Computed values

Compound & Space group & Theory & Ratio of a-axis electrical conductivity to relaxation time at 600 K without doping [×10¹⁸ per Ω m s] & Ratio of a-axis electrical conductivity to relaxation time at 900 K without doping [×10¹⁸ per Ω m s] & c-axis electrical conductivity per relaxation time σ/τ of the undoped material at 600 K [×10¹⁸ per Ω m s] & c-axis electrical conductivity per relaxation time σ/τ of the undoped material at 900 K [×10¹⁸ per Ω m s] \\
\hline
CdZnSe2 & R3m, rhombohedral & r2SCAN + SOC & 6.8e-05 & 0.0049 & 5.8e-05 & 0.0043 \\